Computed values

1. diamond cubic Si [#227], As-As pair (As_Si–As_Si), total spin moment of 0 μB in the +2 charge state and 1 μB in the +1 charge state: DD-r2SCAN (remark: the pair isn't bound at some charges; such values missed their lab check) vertical emission energy for radiative capture of an electron by the defect in charge state +2 0.50 eV, E_opt (vertical), electron photoionization to the conduction band from charge +1 0.92 eV, vertical PL energy, valence band hole captured by the defect at q = +1 0.23 eV, vertical valence-band-to-defect transition energy, initial charge +2 0.64 eV
2. 4H-SiC [P63mc], As on Si's site next to a vacancy of Si, on the quasi-cubic site of Si and the quasi-cubic site of Si, net spin 2 μB at charge -1 and 1 μB at charge -2: DD-r2SCAN (remark: the spin is unsure; such barriers missed their lab check, and real ones can be far lower) Eb (Marcus), electron capture, q = -1 0.28 eV
3. aqueous scission of the tantalum–oxygen bond in TaO(OH)2-OTaO(OH)2 (a molecular model for Ta2O5) by HF in the presence of H3O⁺, 3 extra explicit H2O, [preassociated etchant] = 1 M, via initial coordination of the entering group to the metal: ωB97M-V/C-PCM//B3LYP-D4 (remark: this method missed its lab check; includes the metal's uptake of water; the metal may hold too few waters; forms with a further bridge, which can be much lower, were left out) relative free energy of the product complex (PC) at 25 °C, with the sum of the isolated reactants set to zero -177.9 kJ/mol
4. antiferrodistortive SrTiO3, Ni replacing Ti (Ni_Ti), charge -1, spin 1/2, about C1 symmetry, nucleus: Ni with 6 O at 1.90 to 2.06 Å, part of the defect and with the most spin: PBEsol on HSE06 geometries (remark: some of the distortion may be the host's own) Voronoi spin population of the atom 0.750 electrons
5. α-Al2O3 [R-3c], Ga on Al's site next to interstitial H, net spin 0 μB at charge -1 and 1 μB at charge -2: hybrid DFT (HSE06) (remark: from an extrapolated curve; such barriers missed their lab check, and real ones can be far lower) Eb,n (classical, CC diagram, q = -1 before capture) 0.31 eV, Eb (Marcus), electron capture, q = -1 0.30 eV
6. bilayer of GaSe-type Ga2SSe (S-Ga-Ga-Se from the bottom) on HfS2 in AbC BccB stacking, stacking written from the bottom layer up, anion sites capitalized, lattice mismatch fully accommodated by strain: rev-vdW-DF2 with spin-orbit coupling (remark: not checked against measurements) valence-band maximum (VBM) at Γ vs. vacuum above the slab -5.940 eV, VBM weight on layer 1 from the bottom 0.00 %, VBM weight on layer 2 from the bottom 100 %, E_CBM(M) − E_vac (top side) -5.045 eV, proportion of the conduction-band-edge state localised in layer 1 from the bottom 99 %, proportion of the conduction-band-edge state localised in layer 2 from the bottom 1 %
7. cubic Ni3Si [#221], Ca impurity, chemical potentials bounded by the elemental phases or spontaneous vacancy formation, competing compounds not considered: RPBE on r2SCAN geometries (remark: the same calculation in r2SCAN missed its lab check; this route is in doubt) equilibrium activation energy for diffusion by the Ni vacancy mechanism, relative to its most stable site (Ni-rich limit) 3.47 eV, equilibrium activation energy for diffusion by the Ni vacancy mechanism, relative to its most stable site (Si-rich limit) 1.43 eV
8. solid C6H20N4Si (SMILES CN(C)N[Si](C)(C)NN(C)C), molecular crystal in the P-1 structure, primitive cell of 2 formula units: rev-vdW-DF2 (remark: this method missed its lab check on differences between like compounds; melting and decomposition are ignored; this functional's sublimation energies depend on the pseudopotentials) decimal logarithm of the saturated vapour pressure in Pa at -25 °C -0.7
9. reaction Hf(NH2)Cp2Cl2* → Hf(NH2)Cp2Cl* + Cl* on Hf/N-terminated HfN(100): harmonic transition-state theory on optB88-vdW//rev-vdW-DF2 (remark: the same calculation in rev-vdW-DF2 missed its lab check on barriers) log10 of the reverse rate coefficient in s⁻¹ per surface site at 300 °C, for unit coverages of the reacting species 1.9
10. amorphous Ga-Zn oxide (Ga:Zn = 1:2), Ga atom (bonded to 4 O; 3.11 Å from the defect) at an O vacancy holding one H (charge -1; as H on metal; the missing O was bonded to 4 Zn; nearest metals Zn at 1.8 Å, Zn at 1.8 Å, Zn at 2.0 Å, Zn at 2.2 Å and Ga at 3.1 Å): HSE06 on r2SCAN geometries (remark: such values missed their lab check; a learned potential made the glass; it may ionize in a larger cell; metals trap two of the electrons, and in HSE06 such forms are almost never as stable as charge +1) ⁷¹Ga C_Q 11.4 MHz
11. C2H6/Ge(100)-(2×1) with OH and H on opposite ends of each dimer and every OH on the same side of the row, associative (non-dissociative) adsorption at 0.78 nm⁻²: RPBE-D3//r2SCAN+rVV10 (remark: not checked against measurements) binding energy to the surface (negative if bound) -0.20 eV
12. pseudomorphic Si0.5Ge0.5/Si(001), Si atom (bonded to 1 Si at 2.36 Å and 2 Ge at 2.39 to 2.56 Å; 2.0 Å from the defect's centre; 3.5 Å into the Si0.5Ge0.5 from the interface) at a Ge vacancy (charge 0; 2.1 Å into the Si0.5Ge0.5 from the interface) in a stack: HSE06 ΔSCF (remark: atoms' shifts narrowly missed their lab check; one small model of the interface; the frozen core made Si's shifts 12% too large in test molecules) EB(Si 2p) − ⟨EB⟩(Si 2p inside defect-free Si0.5Ge0.5) 0.13 eV